Calculated properties

r2SCAN run on TaCu6Ga6 in Immm, (101) face (remark: on the TaCu2Ga2 side of (101), with the saddle 0.27 eV below the gas) finished: energy barrier for dissociating gaseous NH3 on the surface (r²SCAN) = 0.00 eV
r2SCAN run on Sc3Pd2Pt6Sn4 in R-3m finished: calculated bandgap energy = 0.00 eV